First-principles data

formula & space group & case & theory & remark & result \\
\hline
Ta$_{4}$NiIr$_{7}$ & C2/m & under biaxial strain of +1% in the (001) plane & OFR2 & - & near-Fermi-level density of states (DOS, window half-width ≈ 0.4 eV) 0.586 states/eV per atom \\
NaAg$_{3}$SiSe$_{4}$ & P$\bar{4}$3m & - & HSE06 hybrid DFT & - & calculated direct gap E$_{g}$,dir 1.586 eV \\
ScSeF & P6$_{3}$/mmc & - & PET-MAD-S 1.6 (machine-learned potential) & without LO-TO splitting & highest phonon wavenumber at q = 0 (without LO–TO splitting) 355 cm-1 \\
ZrTiSi & P4/nmm & - & PET-MAD-S 1.6 (machine-learned potential) & - & lowest optical-branch frequency at the BZ center (negative for an imaginary mode) 125.1 cm-1 \\
Ti3NbC2N2 & P4mm & - & PET-OMAD-S (machine-learned potential) & - & lowest optical-branch frequency at the BZ center (negative for an imaginary mode) 162.7 cm-1 \\
AgRbBi2S4 & C2 & - & r2SCAN meta-GGA & - & atomic volume 30.5 Å^3/atom \\
NbS & P$\bar{6}$m2 & - & GGA-PBEsol & doubtful & phonon-limited basal-plane resistivity at room temperature 20.13 uOhm cm; c-axis electron-phonon resistivity at room temperature 11.27 uOhm cm; electron-phonon interaction constant lambda 0.553 \\
FrCs$_{2}$I$_{3}$Br$_{6}$ & C2/m & - & PET-MAD-S 1.6 (machine-learned potential) & - & arithmetic mean of the Voigt and Reuss shear moduli 6.78 GPa; modulus of elasticity (Hill average) 17.20 GPa; Poisson's ratio ν$_{H}$ in the Hill approximation 0.269; aggregate compressional wave velocity V$_{P}$ 2.148 km/s; aggregate shear-wave velocity V$_{S}$ 1.208 km/s; Θ$_{D}$ (elastic) 116.8 K \\
NaLi$_{2}$AuI$_{4}$ & I$\bar{4}$2m & in the NaLi$_{2}$AgI$_{4}$ lattice & WC & - & calculated direct gap E$_{g}$,dir 2.545 eV \\
Ir$_{5}$RhSi$_{4}$ & C2/m & under biaxial strain of +2.4% in the (001) plane & r2SCAN+SOC & - & near-Fermi-level density of states (DOS, window half-width ≈ 0.2 eV) 0.221 states/eV per atom \\
Mg3ZnO4 & Pm & - & r2SCAN meta-GGA & - & ΔE$_{f}$ -2.61 eV atom⁻¹ \\
ZnIn2Se4 & I-4 & - & PET-OMAD-S (machine-learned potential) & - & directionally averaged lattice thermal conductivity κ$_{L}$ at room temperature 3.865 W/m·K; phonon thermal conductivity perpendicular to the c-axis at room temperature 3.720 W/m·K; κ$_{ph}$ ∥ c at room temperature 4.155 W/m·K; isotropic average of the lattice thermal conductivity tensor at room temperature in the absence of isotopic disorder 3.921 W/m·K \\